DFT (r2SCAN) gives Cr4SnSe8 (space group R-3m, #166) a volume of 23 Å³/atom.
DFT (r2SCAN) gives Ba3Ag3In8 (space group Immm, #71) an interband ε2 (3 eV) of 12 and an interband ε2 (5 eV) of 4.0.